Calculated properties

r²SCAN predicts that the (010) surface of K3AuTe (space group Pnma) has a specific surface energy of 0.21 J/m².
Boltzmann equation in PET-MAD, on a structure that the potential relaxed and DFT didn't gives monoclinic Sn2Cd2As3P (space group No. 5) (temperature: 300) a relative weight of the Wigner coherence term in κ_lat at 300 K (BTE with an ML interatomic potential) of 0.69 %, a relative contribution of four-phonon processes to the scattering of heat-carrying modes at 300 K, from the Boltzmann transport equation with a machine-learned potential of 15.0 %, a cutoff MFP giving half of the total lattice thermal conductivity at 300 K by the BTE with a machine-learned force field of 337.9 nm, a phonon thermal conductivity along a at 300 K from the BTE with MLIP force constants of 11.13 W/mK, a κL along b at 300 K (BTE, MLIP) of 10.33 W/mK and a c-axis lattice thermal conductivity at 300 K from the Boltzmann transport equation with a machine-learned potential of 9.79 W/mK.
r2SCAN+U gives monoclinic CrNa2RbO4 (space group No. 11) (remark: the magnetic order is undecided) a largest atomic magnetic moment of 0.78 μ_B, a magnetization of 0.09 T and an energy gain of the FM state over the most stable alternative spin configuration of 0.0 meV per magnetic atom.
HSE06 predicts that SrCa2Ti2O7 (space group Cmc21) has a net magnetization of 0.00 μB per atom.
r2SCAN+rVV10 gives the (114) surface of Mg4Te3Se (space group P-4m2) an E_vac − E_VBM of 6.13 eV.
r²SCAN predicts that Fe3Co2 (space group I4/mmm) has a computed band-gap energy of 0.00 eV.
Boltzmann equation in r2SCAN+U gives LaFe3(BO3)4 (space group R32) (remark: without scattering by spins) a r2SCAN+U Boltzmann-transport phonon thermal conductivity anisotropy factor (highest/lowest direction) at T = 600 K of 1.15, a lowest directional κL at 600 K (r2SCAN+U, phonon BTE) of 2.09 W/mK and a κl,avg at T = 600 K from r²SCAN+U of 2.30 W/mK.
r²SCAN gives LiMgVO4 (space group Cmcm) an electronic contribution to the dielectric constant from r2SCAN of 3.43.